Task: estimate the r²SCAN result for In replacing Sn (11-fold site) in LaRhSn5 (P4/mmm, #123) (1 in every 20 substituted) (remark: doubtful: the cells may differ in a second way, such as a distortion that only some of them made, so their differences needn't come from the stated change).
Answer: energy of substitution -0.5 eV